Computed values

| Compound | Space group | System | Functional | Remark | Result | observed |
|---|---|---|---|---|---|---|
| clean TiN(100) slab | - | Co atom (bonded to 4 C, and to N and Ti of the surface) of intact adsorbed CoCp(CO)2, surface coverage 0.86 nm⁻² | PBEsol ΔSCF on r2SCAN+rVV10 geometries | not checked against measurements; partly dissociated, with a bond stretched by over 18%; less sure for a transition metal in a compound | core-level Co 2p3/2 binding-energy shift (relative to Co bonded to 7 C in gaseous CoCp(CO)2, after adding the adsorbate-free surface's work function) -4.17 eV | - |
| one manganese atom on an unsupported, defect-free monolayer of 1T-HfSe₂ | - | relaxed adsorption geometry | r2SCAN+rVV10 | - | Bader partial charge of manganese 0.93 e; Hirshfeld magnetic moment of Mn 4.06 μB; total spin magnetic moment 3 μB; nearest-neighbour Mn–Se distance 2.38 Å; nearest-neighbour Mn–Hf distance 3.14 Å | - |
| CH3N(CH2)CHCN(CH3)CH3 adsorbed on Co(0001) | - | - | rev-vdW-DF2 | - | adsorbate net charge from Bader charge analysis -0.75 e; ΔΦ (after minus before adsorption) at one adsorbate per 0.85 nm² -1.73 eV; top harmonic vibrational frequency of the adsorbed species 3027 1/cm | - |
| Al (aluminum) | Fm3̄m | (3 3 5) slab, unreconstructed (111) vicinal | RPBE on rescaled PBEsol geometries | not checked against measurements | electron work function 4.08 eV | Al (Fm-3m): work function 4.08 eV (approximate, electrode metal) |
| Pt(CH₂CHCH₂)* → Pt(CH₂CHCH)* + H* step on the Si-terminated PtSi(011) slab (axes b < a < c) | - | - | r2SCAN+rVV10//rev-vdW-DF2 | this method puts whole depositions too far uphill | reaction energy at infinite separation of the adsorbed species -0.23 eV | - |
| (100) face of bare copper | - | ordered monolayer of the alkyne C14H26 (R-C≡CH → RCC* + ½ H2, R = dodecyl), 4.51 molecules per square nanometre, with 2 in the computational cell | optB88-vdW on rev-vdW-DF2 geometries | this kind of calculation missed its lab check; such changes were mostly too negative; noisy by about 0.05 eV | change in work function after coating (Δφ) -1.71 eV | - |
| rearranged bare (010) surface of β-Ga₂O₃ after fluorine replaces 0.7 oxygen atoms per square nanometer in a ratio of 2 F to one O | - | reaction O(surface) + F2(g) → 2 F(surface) + 1/2 O2(g), simulation cell with a 1.37 nm² cross-section parallel to the surface | rev-vdW-DF2//r2SCAN+rVV10 | not checked against measurements; a rebuilt layer, which a real surface needn't reach | average ΔE of reaction over the coverage range from zero to the present coverage -5.02 eV | - |
| zinc-blende SiGe | F-43m | Sb on Si's site next to a vacancy of Ge, an ordered alloy, net spin 1 μB at charge 0 and 0 μB at charge -1 | hybrid DFT (HSE06) | the same atoms are lower as another defect; may be a broken-symmetry spin state; it has rearranged away from the named sites | (0/-) charge transition level above the VBM 0.69 eV; (0/-) charge transition level below the CBM 0.40 eV | - |
| the gas-phase dissociative ionization e⁻ + RuO(OH)2 → Ru(OH)2 + O⁺ + 2 e⁻ | - | - | PBE0-D3(BJ)//ωB97X-D3(BJ) | not checked against measurements; a ground state's spin is unsure | reaction threshold energy from thermochemistry at 0 K 18.41 eV | - |
| H_i in amorphous InGaZnO₄ generated with a cooling rate of 270 K/ps | - | independent structural model 4 with 168 atoms | HISS | a learned potential made the glass; not checked against measurements | position of the (+1/-1) defect level below the bottom of the conduction band (energetically most favourable site for each charge, hydride centres only at -1) -0.41 eV; E_C − ε(+1/-1) with each charge state at its lowest-energy site 0.08 eV | - |
| dissociation of adsorbed C₂H₂ into CHC* and H* on Si-terminated TaSi₂(101̄2) | - | - | RPBE//rev-vdW-DF2 | not checked against measurements | reaction energy at infinite separation of the adsorbed species 0.05 eV | - |
| Mo(cyclo[CCHCHCHCH]) adsorbed on Mo/N-terminated β-Mo2N(001) | - | - | rev-vdW-DF2 | - | adsorbate net charge from Bader charge analysis -0.27 e; ΔΦ (after minus before adsorption) at one adsorbate per 1.08 nm² -0.15 eV; top harmonic vibrational frequency of the adsorbed species 3141 1/cm | - |
| O vacancy in the vicinity of the a-In₂O₃/a-HfO₂ interface | - | mixed Hf/In coordination (1 Hf, 2 In), 0.5 Å inside a-In₂O₃ from interface 2 | DFT (r2SCAN) | one site in one model; a nearby site is lower; a lower state of another sort isn't counted; not converged with the cell's size; a lower structure may be missing; the same calculation in HSE06 missed its lab check | Hubbard U of the defect level, U_eff, with q = +1 as the middle charge state -0.83 eV | - |
| dissociation of adsorbed CH₂OH into CHOH* and H* on Al-terminated Al₃Ti(110) | - | - | harmonic transition-state theory on optB88-vdW//rev-vdW-DF2 | the same calculation in rev-vdW-DF2 missed its lab check on barriers | log₁₀ of the forward rate constant k_f (s⁻¹) at 200 °C 3.0; log₁₀ of the forward rate constant k_f (s⁻¹) at 300 °C 4.7; log₁₀ of the forward rate constant k_f (s⁻¹) at 400 °C 5.9; log10 of the reverse rate coefficient in s⁻¹ per surface site at 300 °C, for unit coverages of the reacting species 9.8 | - |
| O on N's site beside a vacancy of N in free-standing monolayer h-BN | - | - | hybrid DFT (HSE06) | depends on the cell's size; not checked against measurements | E_b for neutral pair from neutral constituents (positive means attraction) 3.15 eV | - |
| a-InZnO (In:Zn = 1:1) | - | In atom (bonded to 5 O; 3.42 Å from the defect) at interstitial H (charge +1; as a hydroxyl; nearest metals In at 2.6 Å, In at 2.6 Å, In at 2.7 Å, In at 2.8 Å and In at 2.8 Å) | LAK on r2SCAN geometries | such values missed their lab check, which had only other elements; a learned potential made the glass; includes a lasting rearrangement of the glass | nuclear quadrupole interaction constant C_Q(¹¹⁵In) -206 MHz | - |
| W | Im-3m | free-standing 3.02 nm thick (111) film, 33 atomic layers | RPBE on rescaled r2SCAN geometries | not checked against measurements | per-atom excess energy E_exc vs. bulk (0 K) 0.225 eV/atom; excess energy normalized by the nominal surface area at 0 K 3.36 J/m2 | - |
| ZrO₂ in the tetragonal P42/nmc structure with Lu replacing 18.8% of the cations, charge-balanced by vacancies on 4.69% of the O sites | - | fully relaxed, single Zr₂₆Lu₆O₆₁ SQS | DFT (r2SCAN) | not checked against measurements; the tetragonal cell has distorted in this method; nearer to cubic than to tetragonal | minimum pseudocubic lattice parameter 5.125 Å; intermediate axis length of the pseudocubic unit cell 5.151 Å; longest pseudocubic lattice constant 5.154 Å | - |
| α-quartz silicon dioxide | P3₂21 | Mg incorporated on the Si sublattice paired with B incorporated on the Si sublattice, charge -2, spin 1/2, about C1 symmetry, nucleus: B with 4 O at 1.44 to 1.47 Å, part of the defect, 1.47 Å from the atom with the most spin | PBEsol on HSE06 geometries | - | a_iso(¹¹B) -17.8 MHz; b(¹¹B) (A∥ = a + 2b) 3.17 MHz; boron-11 quadrupole coupling constant (QCC) -0.36 MHz; N↑ − N↓ in the atom's Voronoi cell -0.010 electrons | - |
| amorphous In-Ga oxide (In:Ga = 3:1) | - | In atom (bonded to 4 O; 3.94 Å from the defect) at interstitial H (charge +1; as a hydroxyl; nearest metals In at 2.5 Å, In at 2.7 Å, In at 2.7 Å, In at 2.9 Å and In at 3.2 Å) | HSE06 on r2SCAN geometries | such values missed their lab check, which had only other elements; a learned potential made the glass | nuclear quadrupole interaction constant C_Q(¹¹⁵In) -346 MHz | - |
| gas-phase dissociative electron attachment e⁻ + Ir(MeCp)(CO) → Ir(MeCp)⁻ + CO | - | - | r2SCAN-D4//ωB97X-D3(BJ) | not checked against measurements; a ground state's spin is unsure | reaction threshold energy from thermochemistry at 0 K 2.18 eV | - |
| substrate-free ZrO₂ film with a thickness of 8 cation layers, cut parallel to the (101) plane of the polar Pca21 crystal | - | polar c axis, 1 NH substituting for O per face in a 37 Å² surface cell | HSE06 on r2SCAN+rVV10 geometries | this method missed its lab check; it may have no barrier to the lower form; sensitive to the arrangement of H; only metastable; the k-mesh can miss a band edge | ionisation energy from the bulk band edge (polarisation's positive face) 6.05 eV; ionisation energy from the bulk band edge (polarisation's negative face) 8.48 eV | - |
| TaCl₅ on NH₂/H-terminated Si(100)-(2×1), one of each per dimer, with the NH₂ groups all on one side of the dimer row | - | molecular adsorbate, areal density 0.85 nm⁻² | ωB97M-V//r2SCAN+rVV10 | not checked against measurements | adsorption energy (negative if bound) -1.76 eV | - |
| amorphous HfO2 with 6.7 OH per nm² | - | reaction benzaldehyde → benzaldehyde* (bound by its C and its O), 1.19 nm² cell, gas at 10 Pa | transition-state theory on rev-vdW-DF2//r2SCAN+rVV10 | this method missed its lab check on sticking probabilities; one patch of a glass that a learned potential made; the product can fall back, so it assumes a further step that takes 1 s | log10(net TOF / s⁻¹) at 150 °C, without competing reactions -8.4; log10(net TOF / s⁻¹) at 250 °C, without competing reactions -9.6; log10(net TOF / s⁻¹) at 350 °C, without competing reactions -10.4; log10(net TOF / s⁻¹) at 450 °C, without competing reactions -11.0 | - |
| amorphous Si3N4 with 4.3 NH2 and 4.3 NH per nm² | - | bis(acetylacetonato)dioxomolybdenum adsorbed on a full inhibitor layer of acetylacetone (enol) (bound by Hacac + NH2* → C5H7O2* + NH3; 3.4 per nm²), less one molecule per cell,, 1.16 nm² cell | r2SCAN+rVV10 | not checked against measurements; crowded by its periodic images; one patch of a glass that a learned potential made; the slab has a lower form | molecular ΔE_ads (negative for binding) -1.13 eV | - |
| isolated Ag adatom on clean Ta-terminated θ-TaN(0001) | - | - | transition-state theory on rev-vdW-DF2 | the same calculation in r2SCAN+rVV10 missed its lab check on barriers | adatom hop rate per path along the easy diffusion direction at 25 °C 4.5e+09 s⁻¹; adatom hop rate per path along the easy diffusion direction at 100 °C 1.4e+10 s⁻¹; adatom hop rate per path along the easy diffusion direction at 250 °C 5.3e+10 s⁻¹ | - |
| RuO₄ on the Al-terminated (100) surface of RuAl | - | - | r2SCAN+rVV10//rev-vdW-DF2 | the same calculation in rev-vdW-DF2 missed its lab check; the surface itself rearranges | adsorption energy E_ads (negative = bound) -8.28 eV; ΔE_f (vs. Ru(s), H₂O(g), H₂(g)) -1.10 eV | - |
| O interstitial at the Σ5 (210)/[001] symmetric tilt GB in NiSi₂ (fluorite structure) | - | one impurity atom per 1.30 nm² | DFT (r2SCAN) | not checked against measurements; the cut leaves faces that lie above the crystal's plain ones | change in ideal work of separation per segregant atom, Rice-Wang thermodynamic model, segregant at its most favourable site on either fracture surface (negative if embrittling) -0.94 eV; work of separation with solute minus that without, per area (solute at the most stable site of either fracture surface) -0.12 J/m2; surface segregation energy from an interstitial site in bulk NiSi₂, solute at its most stable site on either fracture surface (negative if bound) -3.00 eV | - |
| KAu₅ | P6/mmm | r2SCAN-optimized geometry | r2SCAN + Boltzmann transport with a constant relaxation time | this method missed its lab check on Hall coefficients for a constant mean free path | weak-field ordinary Hall coefficient at 295 K with the magnetic field along the a axis -0.671 ×10⁻¹⁰ m³/C; weak-field ordinary Hall constant at 295 K for a c-axis field (positive if hole-like) -3.28 ×10⁻¹⁰ m³/C; direction-averaged initial slope dρ_H/dB of the ordinary Hall resistivity at 295 K (negative if electron-like) -1.54 ×10⁻¹⁰ m³/C | - |
| a-InZnO (In:Zn = 2:1) | - | Zn atom (bonded to 4 O at 1.88 to 2.02 Å), undefected host, quenched structure no. 2 | r2SCAN with semicore states | such values missed their lab check; a learned potential made the glass | C_Q(⁶⁷Zn) 18.7 MHz | - |
| gas-phase reaction Al(CH3CH(CH2)CH3)I2 → AlHI2 + CH3C(CH2)CH3 | - | - | transition-state theory on CCSD(T)//PBE0-D3(BJ) with Lindemann falloff | the same calculation in ωB97M-V missed its lab check on main-group rates | base-10 logarithm of the reaction rate constant in s⁻¹ at 300 °C in N₂ at 100 Pa 1.6 | - |
| Ta (tantalum metal) | Im3̄m | nickel on a tantalum site at a coherent twin boundary (CTB) on (112), after in-plane rigid-body translation from the ideal configuration | RPBE on r2SCAN geometries | not checked against measurements | E_seg at the site nearest the fault plane, negative for binding 0.005 eV | - |